self-standing TiO$_2$(010) film of 6 cationic layers derived from the bulk brookite structure, clean slab, indexed to a 9.2 × 5.4 × 5.1 Å bulk cell by r2SCAN+rVV10 (remark: not checked against measurements) → effective coordination number (ECN) in cation layer 1 from the surface, top and bottom averaged 4.5, effective coordination number (ECN) in cation layer 2 from the surface, top and bottom averaged 5.5, effective coordination number (ECN) in cation layer 3 from the surface, top and bottom averaged 5.7
free-standing (100) slab of antipolar orthorhombic (Pbca) Hf$_{0.5}$Zr$_{0.5}$O$_2$ with 6 cation layers, bare slab biaxially strained by +3%, Hf and Zr on alternating cation planes, indices based on a 10.0 × 5.2 × 5.1 Å unit cell by r2SCAN+rVV10 (remark: not checked against measurements) → effective coordination number (ECN) in cation layer 1 from the surface, top and bottom averaged 5.1, effective coordination number (ECN) in cation layer 2 from the surface, top and bottom averaged 6.8, effective coordination number (ECN) in cation layer 3 from the surface, top and bottom averaged 6.8
a free-standing (112) film of 8 cation layers cut from tetragonal (P42/nmc) HfO2, indexed on a 3.6 × 3.6 × 5.2 Å cell, with 1 × (3 O replaced by 2 N) on each face per 36 Å² cell by r2SCAN+rVV10 (remark: not checked against measurements; the film left that phase as it relaxed, and what it became depends on the search) → ECoN in cation layer 1 (numbered from the side with the higher vacuum level) 4.8, ECoN in cation layer 2 (numbered from the side with the higher vacuum level) 6.0, ECoN in cation layer 3 (numbered from the side with the higher vacuum level) 6.3, ECoN in cation layer 4 (numbered from the side with the higher vacuum level) 6.0, ECoN in cation layer 5 (numbered from the side with the higher vacuum level) 6.0, ECoN in cation layer 6 (numbered from the side with the higher vacuum level) 6.3
a free-standing (010) film of 6 cation layers cut from polar orthorhombic (Pca21) ZrO2, polar axis c, with 2 × (O added as a peroxide) on each face per 27 Å² cell by r2SCAN+rVV10 (remark: not checked against measurements) → effective coordination number (ECN) in cation layer 1 from the surface, top and bottom averaged 6.5, effective coordination number (ECN) in cation layer 2 from the surface, top and bottom averaged 6.6, effective coordination number (ECN) in cation layer 3 from the surface, top and bottom averaged 6.8